Relaxed structures from a DFT study of these cases:
- (benzene)(1,3-cyclohexadiene)ruthenium adsorbed on a full inhibitor layer of butanethiol (bound by BuSH → C4H9S* + ½ H2; 6.1 per nm²) on bare Cu(111)
- the reaction Ru(C6H6)(chd) → C12H13Ru* + H* (by C-H scission; Ru(C6H6)(chd) = (benzene)(1,3-cyclohexadiene)ruthenium) at a full inhibitor layer of butanethiol (bound by BuSH → C4H9S* + ½ H2; 6.1 per nm²) on bare Cu(111)
- the reaction [C4H9S]* + Ru(C6H6)(chd) → [C4H9S]Ru(C6H6)* + chd (Ru(C6H6)(chd) = (benzene)(1,3-cyclohexadiene)ruthenium) at a full inhibitor layer of butanethiol (bound by BuSH → C4H9S* + ½ H2; 6.1 per nm²) on bare Cu(111)
- (benzene)(1,3-cyclohexadiene)ruthenium adsorbed on a full inhibitor layer of butanethiol (bound by BuSH → C4H9S* + ½ H2; 6.1 per nm²), less one molecule per cell, on bare Cu(111)
- the reaction Ru(C6H6)(chd) → C12H13Ru* + H* (by C-H scission; Ru(C6H6)(chd) = (benzene)(1,3-cyclohexadiene)ruthenium) at a full inhibitor layer of butanethiol (bound by BuSH → C4H9S* + ½ H2; 6.1 per nm²), less one molecule per cell, on bare Cu(111)
- the reaction [C4H9S]* + Ru(C6H6)(chd) → [C4H9S]Ru(C6H6)* + chd (Ru(C6H6)(chd) = (benzene)(1,3-cyclohexadiene)ruthenium) at a full inhibitor layer of butanethiol (bound by BuSH → C4H9S* + ½ H2; 6.1 per nm²), less one molecule per cell, on bare Cu(111)

They can include metastable forms and reference structures, such as a clean host or a free molecule. Learned potentials proposed many of the starting structures, and made any amorphous part.

A slab (C48Cu108H95RuS9), relaxed in r2SCAN+rVV10 with the first 54 atoms held:
261
Lattice="13.0813 0 0 -6.5407 11.3288 0 0 0 32.5" pbc="T T F"
Cu 2.907 0 6
Cu 7.267 0 6
Cu 11.628 0 6
Cu 0.727 1.259 6
Cu 5.087 1.259 6
Cu 9.448 1.259 6
Cu -1.454 2.518 6
Cu 2.907 2.518 6
Cu 7.267 2.518 6
Cu 0.727 3.776 6
Cu 5.087 3.776 6
Cu 9.448 3.776 6
Cu -1.454 5.035 6
Cu 2.907 5.035 6
Cu 7.267 5.035 6
Cu -3.634 6.294 6
Cu 0.727 6.294 6
Cu 5.087 6.294 6
Cu -1.454 7.553 6
Cu 2.907 7.553 6
Cu 7.267 7.553 6
Cu -3.634 8.811 6
Cu 0.727 8.811 6
Cu 5.087 8.811 6
Cu -5.814 10.07 6
Cu -1.453 10.07 6
Cu 2.907 10.07 6
Cu 1.454 0 8.056
Cu 5.814 0 8.056
Cu 10.174 0 8.056
Cu -0.727 1.259 8.056
Cu 3.634 1.259 8.056
Cu 7.994 1.259 8.056
Cu 1.454 2.518 8.056
Cu 5.814 2.518 8.056
Cu 10.174 2.518 8.056
Cu -0.727 3.776 8.056
Cu 3.634 3.776 8.056
Cu 7.994 3.776 8.056
Cu -2.907 5.035 8.056
Cu 1.454 5.035 8.056
Cu 5.814 5.035 8.056
Cu -0.727 6.294 8.056
Cu 3.634 6.294 8.056
Cu 7.994 6.294 8.056
Cu -2.907 7.553 8.056
Cu 1.454 7.553 8.056
Cu 5.814 7.553 8.056
Cu -5.087 8.811 8.056
Cu -0.727 8.811 8.056
Cu 3.634 8.811 8.056
Cu -2.907 10.07 8.056
Cu 1.454 10.07 8.056
Cu 5.814 10.07 8.056
Cu 6.526 1.25 10.133
Cu 10.887 1.25 10.135
Cu 2.167 1.25 10.13
Cu -0.004 2.517 10.093
Cu 4.357 2.518 10.092
Cu 8.717 2.516 10.093
Cu 2.178 3.759 10.094
Cu 6.539 3.759 10.094
Cu 10.9 3.757 10.096
Cu -0.015 5.027 10.134
Cu 4.346 5.027 10.134
Cu 8.707 5.026 10.133
Cu -2.185 6.292 10.092
Cu 2.176 6.293 10.094
Cu 6.537 6.294 10.095
Cu -0.002 7.534 10.094
Cu 4.359 7.533 10.095
Cu 8.719 7.535 10.095
Cu -2.196 8.802 10.134
Cu 2.167 8.802 10.133
Cu 6.527 8.802 10.132
Cu -4.364 10.069 10.094
Cu -0.004 10.069 10.092
Cu 4.356 10.069 10.092
Cu -2.181 11.31 10.094
Cu 2.179 11.31 10.095
Cu 6.539 11.31 10.094
Cu 0.736 1.253 12.142
Cu 5.092 1.254 12.145
Cu 9.454 1.252 12.147
Cu 2.916 2.562 12.144
Cu 7.275 2.559 12.143
Cu 0.734 3.723 12.144
Cu 5.096 3.724 12.145
Cu 9.455 3.72 12.144
Cu -1.449 5.029 12.147
Cu 2.913 5.031 12.147
Cu 7.274 5.031 12.148
Cu -3.626 6.337 12.145
Cu 0.735 6.336 12.148
Cu 5.096 6.336 12.15
Cu -1.446 7.498 12.143
Cu 2.915 7.501 12.145
Cu 7.276 7.502 12.148
Cu 0.733 8.806 12.143
Cu 5.096 8.806 12.143
Cu -5.805 10.111 12.146
Cu -1.445 10.111 12.147
Cu 2.915 10.109 12.148
Cu -3.624 11.274 12.142
Cu 0.734 11.275 12.144
Cu 5.095 11.275 12.145
Cu -1.445 2.557 12.151
Cu -3.629 8.806 12.15
S 7.93 1.248 13.913
S 12.309 1.247 13.913
S 3.564 1.253 13.911
S 1.392 5.029 13.916
S 5.752 5.029 13.919
S 10.105 5.024 13.912
S -0.789 8.803 13.914
S 3.592 8.801 13.915
S 7.936 8.806 13.925
H 5.356 0.362 15.249
H 5.372 2.133 15.236
H 9.757 2.074 15.247
H -1.171 4.13 15.232
H 1.04 7.948 15.226
H 5.398 7.926 15.246
H 1.006 9.717 15.228
H 9.692 0.305 15.255
H 1.019 0.38 15.265
C 4.731 1.254 15.347
H 1.006 2.15 15.257
H 3.177 4.155 15.274
H 7.548 4.171 15.272
H -1.199 5.9 15.277
H 3.178 5.925 15.256
H 7.53 5.941 15.259
H -3.355 7.907 15.265
C 0.391 8.82 15.338
H -3.335 9.678 15.251
H 5.373 9.695 15.262
C 9.091 1.213 15.354
C 0.378 1.261 15.361
C -1.819 5.002 15.355
C 2.543 5.042 15.364
C 6.905 5.05 15.366
C -3.978 8.8 15.364
C 4.752 8.8 15.358
C 8.303 1.248 16.65
C 3.944 1.272 16.642
H 9.827 4.065 16.644
C -2.613 4.955 16.646
C -0.377 8.804 16.646
H 3.276 0.402 16.674
H 7.594 0.411 16.666
H 12.015 0.38 16.684
C -0.413 1.261 16.655
H -1.08 2.13 16.673
H 3.289 2.152 16.657
H 7.691 2.158 16.678
H 1.082 4.184 16.682
H 5.463 4.17 16.69
C 1.749 5.055 16.657
C 6.114 5.052 16.661
H -3.294 5.814 16.686
H 1.094 5.935 16.674
H 5.444 5.92 16.676
H -1.005 7.905 16.689
H 3.33 7.884 16.676
H 7.659 7.951 16.706
C -4.76 8.823 16.663
C 3.965 8.778 16.653
H 3.28 9.633 16.677
H -5.419 9.7 16.674
H -1.067 9.655 16.673
H 5.509 2.142 17.839
H -1.025 4.109 17.831
H 1.249 8.017 17.819
H -3.19 9.714 17.836
H 1.146 9.761 17.827
H 9.804 0.281 17.853
H 1.16 0.414 17.855
H 5.484 0.395 17.866
C 9.193 1.19 17.887
C 0.484 1.276 17.889
C 4.835 1.279 17.88
H 9.905 2.023 17.859
H 1.132 2.159 17.856
H 3.289 4.17 17.874
H 7.684 4.208 17.869
C -1.731 4.945 17.89
C 2.639 5.052 17.896
C 7.008 5.071 17.897
H -1.115 5.852 17.905
H 3.313 5.916 17.861
H 7.655 5.955 17.861
H 5.541 7.948 17.864
H -3.213 7.967 17.899
C 0.539 8.85 17.865
C 4.858 8.804 17.89
C -3.863 8.851 17.898
H 5.497 9.694 17.857
C 8.4 1.232 19.187
C -0.302 1.261 19.193
C 4.034 1.309 19.174
H 3.386 2.19 19.218
H 9.962 3.917 19.205
C -2.541 4.845 19.175
C 1.843 5.073 19.195
C 6.219 5.064 19.2
C -0.232 8.794 19.175
C 4.063 8.789 19.19
C -4.656 8.914 19.199
H -0.966 9.603 19.241
H -5.327 9.777 19.207
H 3.39 0.428 19.255
H 7.709 0.387 19.254
H 12.146 0.372 19.263
H -0.957 2.134 19.27
H 7.803 2.146 19.256
H 1.186 4.201 19.269
H 5.585 4.175 19.271
H -3.255 5.67 19.253
H 5.564 5.937 19.269
H 1.21 5.964 19.253
H -0.783 7.852 19.259
H 3.444 7.89 19.264
H 7.806 8.02 19.327
H 3.393 9.652 19.253
H 0.43 8.873 20.04
H 9.057 1.196 20.059
H 0.363 1.267 20.06
H 4.682 1.329 20.052
H -1.903 4.87 20.061
H 2.501 5.071 20.067
H 6.882 5.07 20.068
H 4.721 8.815 20.062
H -3.998 8.998 20.067
H -2.454 7.336 20.698
H -0.881 10.768 21.377
H -3.432 10.993 21.579
H -0.237 7.103 21.836
C -2.401 7.31 21.778
H 8.531 7.469 22.057
C -1.38 10.782 22.34
C -1.145 7.161 22.422
C -3.591 7.369 22.547
C -2.795 10.903 22.452
Ru -2.183 8.998 23.184
H 0.33 10.247 23.52
C -0.719 10.533 23.587
C -1.078 7.185 23.834
C -3.284 10.754 23.791
H -4.362 10.651 23.894
C -3.508 7.399 23.957
H -0.112 7.156 24.322
H 8.671 7.534 24.541
C -2.254 7.306 24.617
C 5.462 0.019 24.813
H 5.94 1.007 24.757
C 3.939 0.153 24.932
H 3.637 1.21 24.931
H -2.196 7.337 25.696
H -0.666 10.859 25.699
H -2.952 11.066 25.88

A slab (C48Cu108H95RuS9), relaxed in r2SCAN+rVV10 with the first 54 atoms held:
261
Lattice="13.0813 0 0 -6.5407 11.3288 0 0 0 32.5" pbc="T T F"
Cu 2.907 0 6
Cu 7.267 0 6
Cu 11.628 0 6
Cu 0.727 1.259 6
Cu 5.087 1.259 6
Cu 9.448 1.259 6
Cu -1.454 2.518 6
Cu 2.907 2.518 6
Cu 7.267 2.518 6
Cu 0.727 3.776 6
Cu 5.087 3.776 6
Cu 9.448 3.776 6
Cu -1.454 5.035 6
Cu 2.907 5.035 6
Cu 7.267 5.035 6
Cu -3.634 6.294 6
Cu 0.727 6.294 6
Cu 5.087 6.294 6
Cu -1.454 7.553 6
Cu 2.907 7.553 6
Cu 7.267 7.553 6
Cu -3.634 8.811 6
Cu 0.727 8.811 6
Cu 5.087 8.811 6
Cu -5.814 10.07 6
Cu -1.453 10.07 6
Cu 2.907 10.07 6
Cu 1.454 0 8.056
Cu 5.814 0 8.056
Cu 10.174 0 8.056
Cu -0.727 1.259 8.056
Cu 3.634 1.259 8.056
Cu 7.994 1.259 8.056
Cu 1.454 2.518 8.056
Cu 5.814 2.518 8.056
Cu 10.174 2.518 8.056
Cu -0.727 3.776 8.056
Cu 3.634 3.776 8.056
Cu 7.994 3.776 8.056
Cu -2.907 5.035 8.056
Cu 1.454 5.035 8.056
Cu 5.814 5.035 8.056
Cu -0.727 6.294 8.056
Cu 3.634 6.294 8.056
Cu 7.994 6.294 8.056
Cu -2.907 7.553 8.056
Cu 1.454 7.553 8.056
Cu 5.814 7.553 8.056
Cu -5.087 8.811 8.056
Cu -0.727 8.811 8.056
Cu 3.634 8.811 8.056
Cu -2.907 10.07 8.056
Cu 1.454 10.07 8.056
Cu 5.814 10.07 8.056
Cu 2.173 1.249 10.127
Cu 6.521 1.243 10.131
Cu 10.888 1.239 10.115
Cu 0.01 2.52 10.11
Cu 4.356 2.513 10.089
Cu 8.721 2.512 10.093
Cu 2.18 3.764 10.112
Cu 6.541 3.752 10.083
Cu 10.892 3.762 10.077
Cu -0.015 5.017 10.116
Cu 4.353 5.026 10.128
Cu 8.702 5.02 10.132
Cu -2.182 6.288 10.092
Cu 2.19 6.298 10.109
Cu 6.537 6.29 10.093
Cu -0.01 7.538 10.074
Cu 4.361 7.54 10.112
Cu 8.721 7.53 10.086
Cu -2.201 8.797 10.132
Cu 2.164 8.792 10.116
Cu 6.535 8.802 10.129
Cu -4.364 10.066 10.095
Cu -0.001 10.066 10.093
Cu 4.37 10.074 10.112
Cu -2.181 11.303 10.086
Cu 2.17 11.315 10.076
Cu 6.542 11.314 10.114
Cu 5.078 1.23 12.145
Cu 9.449 1.229 12.137
Cu 7.271 2.524 12.128
Cu 11.608 2.535 12.082
Cu 2.928 2.558 12.146
Cu 5.11 3.693 12.129
Cu -1.455 5.006 12.14
Cu 7.259 5.005 12.148
Cu -3.63 6.306 12.13
Cu 0.708 6.319 12.08
Cu 5.107 6.333 12.146
Cu -1.457 7.479 12.147
Cu 7.291 7.471 12.135
Cu 0.717 8.786 12.139
Cu -1.447 10.081 12.136
Cu 2.884 10.087 12.082
Cu -3.609 11.251 12.135
Cu 0.775 1.264 12.156
Cu 9.441 3.703 12.154
Cu 0.725 3.757 12.196
Cu 2.953 5.044 12.157
Cu 2.906 7.542 12.202
Cu -3.639 8.785 12.154
Cu 5.139 8.818 12.156
Cu -5.792 10.107 12.154
Cu 0.721 11.26 12.155
Cu 5.088 11.313 12.204
S -0.597 1.22 13.945
S 3.488 1.179 13.925
S 7.972 1.183 13.918
S 5.677 4.933 13.917
S 1.551 5.013 13.927
S 10.125 4.975 13.912
S -0.81 8.749 13.921
S 7.884 8.719 13.93
S 3.771 8.765 13.943
H 5.264 0.077 15.134
H 7.475 3.857 15.119
H 1.029 7.745 15.126
H 9.68 0.018 15.171
H 1.132 0.157 15.242
H 5.407 1.84 15.228
H -1.197 3.893 15.168
H 5.48 7.674 15.245
H -3.356 7.751 15.165
C 4.709 1.003 15.308
C 9.136 0.952 15.343
H 9.85 1.779 15.302
H 3.301 4.099 15.304
C 6.86 4.737 15.329
H 7.509 5.616 15.315
C 0.402 8.621 15.316
H 1.031 9.514 15.266
C 0.064 0.313 15.418
H 1.797 3.167 15.438
C 2.218 4.175 15.437
C -1.809 4.78 15.354
H -1.159 5.659 15.353
H 3.907 6.872 15.414
C 4.413 7.841 15.414
C -4.034 8.584 15.37
H -3.448 9.508 15.379
H 6.108 10.669 15.424
H 7.621 0.113 16.612
C 8.345 0.936 16.637
C 3.972 0.999 16.634
H 0.33 2.06 16.637
H 5.481 3.702 16.612
H 9.809 3.778 16.56
C 6.096 4.61 16.635
C -2.626 4.662 16.628
H 2.264 5.967 16.618
H 7.714 7.441 16.602
H -0.944 7.597 16.64
C -0.349 8.518 16.631
H 4.693 9.575 16.647
H 3.267 0.159 16.657
C -0.199 1.101 16.687
H 3.365 1.907 16.712
H 7.751 1.854 16.705
C 1.845 4.956 16.684
H 0.758 5.078 16.727
H 5.398 5.449 16.73
H 9.78 5.523 16.706
C -4.816 8.388 16.657
C 4.147 8.626 16.684
H 3.085 8.887 16.732
H 7.509 9.175 16.748
H -1.068 9.343 16.705
H 11.816 1.341 16.751
C 4.902 0.915 17.84
H 5.659 1.704 17.772
H -1.064 3.74 17.792
H 7.704 3.73 17.769
C 7.019 4.581 17.849
H 7.655 5.473 17.833
H -3.178 7.6 17.824
H 1.298 7.717 17.762
C 0.582 8.542 17.839
H 1.174 9.464 17.815
H 3.283 11.22 17.807
H -1.085 11.297 17.813
H 1.297 0.116 17.885
C 0.227 0.345 17.943
C 9.229 0.81 17.874
H 9.95 1.636 17.88
H 3.428 4.196 17.929
C -1.769 4.574 17.886
H 4.015 6.893 17.949
H 5.61 7.616 17.899
C 4.541 7.855 17.941
C -3.934 8.392 17.905
H 1.956 3.251 17.986
C 2.336 4.279 17.96
H -1.158 5.482 17.966
H -3.376 9.336 17.951
H 6.252 10.707 17.967
H 9.876 3.493 19.103
C 10.479 4.403 19.149
H 3.374 0.267 19.237
C 8.433 0.82 19.174
C 4.145 1.038 19.155
C -0.069 1.11 19.227
H 3.644 2.007 19.226
H 0.454 2.071 19.244
H 5.648 3.612 19.229
C 6.265 4.513 19.171
C 1.908 5.007 19.229
H 2.287 6.033 19.245
H 7.788 7.264 19.171
H -0.736 7.518 19.221
C 8.338 8.21 19.184
C -0.168 8.451 19.159
C 4.232 8.615 19.225
H 1.178 11.321 19.207
H 11.943 1.316 19.323
H 7.86 1.746 19.277
H 0.818 5.056 19.303
H 9.788 5.242 19.279
H 5.602 5.375 19.289
H 3.164 8.839 19.301
H 7.602 9.012 19.297
H -0.88 9.275 19.267
H 4.769 9.567 19.262
H 9.087 0.732 20.044
H 4.805 0.933 20.018
H -1.975 4.34 20.042
H 6.953 4.499 20.021
H 0.51 8.486 20.015
H 0.247 0.549 20.109
H 2.282 4.501 20.123
H 4.519 8.039 20.108
H -4.108 8.218 20.072
H -2.579 9.753 20.655
H -2.208 6.697 20.8
H 2.628 0.43 21.639
C -2.629 10.031 21.705
H -4.757 10.223 21.716
H 0.059 6.79 21.824
H -0.433 10.403 21.794
C -2.106 6.717 21.877
C -3.891 10.765 22.108
H 8.825 6.64 22.238
C -1.378 10.351 22.325
C -0.819 6.783 22.458
C -3.276 6.695 22.693
Ru -2.08 8.514 23.142
C -3.972 10.879 23.636
C -1.452 10.46 23.745
H 2.503 0.602 23.947
C -0.692 6.919 23.86
H -4.876 10.393 24.011
C -3.141 6.799 24.09
H 0.287 7.022 24.312
C -2.762 10.227 24.276
H -0.565 10.599 24.354
H 9.058 6.839 24.716
C -1.852 6.932 24.675
H -2.825 10.112 25.357
H -1.76 7.073 25.745

A slab (C44Cu108H86RuS8), relaxed in r2SCAN+rVV10 with the first 54 atoms held:
247
Lattice="13.0813 0 0 -6.5407 11.3288 0 0 0 32.5" pbc="T T F"
Cu 2.907 0 6
Cu 7.267 0 6
Cu 11.628 0 6
Cu 0.727 1.259 6
Cu 5.087 1.259 6
Cu 9.448 1.259 6
Cu -1.454 2.518 6
Cu 2.907 2.518 6
Cu 7.267 2.518 6
Cu 0.727 3.776 6
Cu 5.087 3.776 6
Cu 9.448 3.776 6
Cu -1.454 5.035 6
Cu 2.907 5.035 6
Cu 7.267 5.035 6
Cu -3.634 6.294 6
Cu 0.727 6.294 6
Cu 5.087 6.294 6
Cu -1.454 7.553 6
Cu 2.907 7.553 6
Cu 7.267 7.553 6
Cu -3.634 8.811 6
Cu 0.727 8.811 6
Cu 5.087 8.811 6
Cu -5.814 10.07 6
Cu -1.453 10.07 6
Cu 2.907 10.07 6
Cu 1.454 0 8.056
Cu 5.814 0 8.056
Cu 10.174 0 8.056
Cu -0.727 1.259 8.056
Cu 3.634 1.259 8.056
Cu 7.994 1.259 8.056
Cu 1.454 2.518 8.056
Cu 5.814 2.518 8.056
Cu 10.174 2.518 8.056
Cu -0.727 3.776 8.056
Cu 3.634 3.776 8.056
Cu 7.994 3.776 8.056
Cu -2.907 5.035 8.056
Cu 1.454 5.035 8.056
Cu 5.814 5.035 8.056
Cu -0.727 6.294 8.056
Cu 3.634 6.294 8.056
Cu 7.994 6.294 8.056
Cu -2.907 7.553 8.056
Cu 1.454 7.553 8.056
Cu 5.814 7.553 8.056
Cu -5.087 8.811 8.056
Cu -0.727 8.811 8.056
Cu 3.634 8.811 8.056
Cu -2.907 10.07 8.056
Cu 1.454 10.07 8.056
Cu 5.814 10.07 8.056
Cu 2.171 1.248 10.139
Cu 6.529 1.244 10.133
Cu 10.887 1.246 10.137
Cu -0.009 2.503 10.074
Cu 4.358 2.524 10.115
Cu 8.717 2.521 10.102
Cu 2.183 3.748 10.092
Cu 6.522 3.745 10.106
Cu 10.892 3.747 10.098
Cu -0.037 5.024 10.085
Cu 4.355 5.024 10.102
Cu 8.719 5.024 10.106
Cu -2.191 6.3 10.097
Cu 2.182 6.3 10.091
Cu 6.522 6.302 10.102
Cu -0.008 7.544 10.077
Cu 4.358 7.523 10.114
Cu 8.719 7.526 10.103
Cu -2.192 8.803 10.138
Cu 2.17 8.802 10.138
Cu 6.529 8.805 10.134
Cu -4.36 10.063 10.092
Cu 0.002 10.062 10.103
Cu 4.363 10.066 10.093
Cu -2.176 11.313 10.095
Cu 2.182 11.313 10.094
Cu 6.544 11.313 10.101
Cu 5.09 1.278 12.144
Cu 9.453 1.266 12.147
Cu -1.434 2.568 12.149
Cu 0.723 3.802 12.088
Cu -1.449 5.026 12.123
Cu 2.862 5.026 12.097
Cu 7.28 5.026 12.068
Cu 0.724 6.249 12.088
Cu -1.435 7.483 12.148
Cu -3.627 8.787 12.145
Cu 5.084 8.777 12.144
Cu -5.807 10.118 12.142
Cu 2.914 10.116 12.133
Cu -3.628 11.265 12.131
Cu 0.734 11.261 12.14
Cu 5.096 11.264 12.147
Cu 0.727 1.288 12.154
Cu 2.874 2.602 12.185
Cu 7.267 2.582 12.158
Cu 9.467 3.75 12.177
Cu 5.089 3.781 12.209
Cu -3.614 6.299 12.184
Cu 5.093 6.276 12.201
Cu 2.876 7.45 12.181
Cu 7.267 7.47 12.153
Cu 0.729 8.764 12.157
Cu -1.444 10.113 12.153
S 3.554 1.246 13.881
S 7.913 1.257 13.894
S 12.274 1.251 13.914
S -0.799 8.794 13.919
S 3.529 8.807 13.885
S 7.916 8.789 13.89
S 10.022 5.013 14.027
S 4.994 5.041 14.11
H -0.957 4.1 14.828
H 7.14 4.132 14.781
H -0.913 5.876 14.765
H 7.165 5.901 14.765
C -1.515 5.012 15.061
C 6.577 5.027 15.061
H 5.416 0.564 15.237
H 5.262 7.815 15.211
H -3.323 9.541 15.244
H 5.353 9.588 15.238
H 1.015 0.433 15.261
H 9.747 0.498 15.254
C 4.673 1.358 15.346
H 0.932 2.199 15.292
H 5.181 2.323 15.264
H 9.594 2.266 15.278
H -3.494 7.775 15.28
H 0.906 7.857 15.347
C 4.679 8.732 15.329
H 1.028 9.618 15.253
C 0.339 1.285 15.37
C 9.04 1.325 15.359
C -4.038 8.722 15.355
C 0.332 8.787 15.388
C -1.896 5.086 16.527
H 3.33 0.282 16.624
H 7.66 0.304 16.643
H 11.995 0.315 16.641
C 3.882 1.23 16.632
C 8.238 1.236 16.642
C 6.302 5.045 16.554
C -4.841 8.827 16.637
C 3.898 8.752 16.629
H -5.399 9.771 16.64
H -1.076 9.838 16.607
C -0.467 1.22 16.653
H 3.129 2.024 16.685
H 7.501 2.047 16.674
H -1.166 2.064 16.69
H -2.534 5.963 16.685
H 3.233 7.88 16.668
H 7.488 8.031 16.663
H -1.202 8.096 16.726
C -0.481 8.919 16.661
H 3.25 9.636 16.651
H 5.689 4.177 16.828
H 10.575 4.216 16.795
H 5.702 5.929 16.805
H 8.192 4.172 17.081
H 8.196 5.915 17.075
H -0.061 6.019 17.147
H -0.073 4.277 17.351
C 7.595 5.046 17.362
C -0.691 5.177 17.457
H 1.143 0.411 17.833
H 5.578 0.548 17.767
H 9.861 0.482 17.836
H 5.454 7.874 17.829
C 4.815 8.763 17.847
H -3.184 9.519 17.819
H 5.498 9.617 17.775
H 1.14 9.734 17.819
C 0.409 1.221 17.902
C 4.774 1.285 17.868
C 9.123 1.291 17.883
H 0.994 2.147 17.941
H 9.701 2.223 17.872
H 5.269 2.262 17.917
H -3.426 7.789 17.882
C -3.959 8.748 17.879
C 0.379 8.952 17.922
H 0.933 8.01 18.019
H 1.949 5.016 18.734
C 7.354 5.048 18.864
C -1.122 5.357 18.908
H -1.808 6.205 18.999
H 3.513 0.061 19.143
H -1.04 10.117 19.073
H 12.094 0.145 19.171
H 7.772 0.258 19.234
C 3.999 1.042 19.154
C -0.404 1.07 19.181
C 8.333 1.194 19.181
H 6.774 4.171 19.165
H 4.347 5.468 19.199
H 6.789 5.933 19.171
C 4.056 8.817 19.165
C -4.743 8.903 19.175
C -0.45 9.204 19.175
H 3.408 9.697 19.216
H -5.26 9.866 19.21
H 3.22 1.794 19.285
H 11.971 1.897 19.298
H 7.612 2.011 19.261
H -1.655 4.473 19.273
H 3.424 7.934 19.293
H 7.582 8.121 19.272
H 8.292 5.041 19.424
H -1.147 8.383 19.358
C 2.428 4.542 19.584
H -0.278 5.543 19.575
C 3.788 4.806 19.849
H 4.649 1.083 20.03
H -4.087 8.845 20.046
H 4.743 8.858 20.013
H 0.24 1.048 20.063
H 8.99 1.239 20.052
H 0.175 9.311 20.062
H 0.626 3.494 20.229
C 1.668 3.691 20.435
H 1.492 7.649 20.48
C 4.389 4.277 21.02
H 5.417 4.522 21.26
H -0.626 6.892 21.492
C 1.497 7.195 21.467
C 2.3 3.117 21.566
Ru 2.531 5.311 21.659
C 3.656 3.394 21.856
H 3.549 7.954 21.909
H 1.724 2.501 22.246
C 0.16 7.203 22.184
C 2.704 7.354 22.225
H -0.09 8.229 22.488
H 4.113 2.984 22.747
H -0.495 5.444 23.275
C 0.21 6.27 23.399
C 2.757 6.534 23.388
C 1.604 5.7 23.564
H 3.648 6.472 24.002
H 1.692 4.921 24.319
H -0.092 6.797 24.314
